Calculated properties

## ordered RbMg0.5Zn0.5H3 (No. 225)
WC results
remark: doubtful: it includes the strain energy of another functional's geometry
energy of mixing from RbMgH3 and RbZnH3 in the Pm-3m structure: 9.383 meV/atom